DFT results

PBEsol predicts that a neutral Pd-on-Ge antisite (site 2 of 3) in Y2Pd3RhGe4 (space group P-4m2) (40-atom cell, from the pure elements) has a formation enthalpy of -0.05 eV.